{"formula": "Pca2₁ Hf₀.₅Zr₀.₅O₂:N (3.12% anion-site substitution, 1.56% of O sites vacant for charge compensation)", "case": "film orientation (001), biaxial strain -2%, alloy model: one Hf₁₆Zr₁₆O₆₁N₂ SQS, domain state: single, tensor axes: 1 = long axis, 3 = P direction from the fluorite reference", "xc": "r2SCAN", "remark": "not checked against measurements", "piezoelectric stress constant e31 [C m⁻²]": -0.75, "piezoelectric stress constant e32 [C m⁻²]": -1.47, "piezoelectric stress constant e15 [C m⁻²]": -0.01, "piezoelectric stress constant e24 [C m⁻²]": 0.78}